First-principles data

We ran r2SCAN+rVV10 on the reaction O-H* + SiMe3Cl → O-SiMe3* + HCl (SiMe3Cl = chlorotrimethylsilane) on amorphous SiO2 film surface with an areal OH density of 4.1/nm² (simulation cell cross-section 1.45 nm²) (remark: one patch of a glass that a learned potential made; the slab has a lower form) and found that its lower limit on the imaginary-mode wavenumber at the TS is 127 1/cm and its ZPE(TS) − ZPE(separated reactants) is 0.01 eV.